First-principles data

Formula, System, Functional, a_iso(¹⁴N) [MHz], ¹⁴N anisotropic hyperfine constant b (A∥ = a + 2b) [MHz], ∫(ρ↑ − ρ↓) dV over the atom's Voronoi cell [electrons]
2H-AlN, "defect pair of a Zn atom occupying an Al lattice site and a Hf atom occupying an Al lattice site, charge -1, spin 1/2, about Cs symmetry, nucleus: N with 4 Al at 1.87 to 1.90 Å, 3.66 Å from the atom with the most spin, mean of 2 alike", PBEsol on HSE06 geometries, 17.0, 0.81, 0.033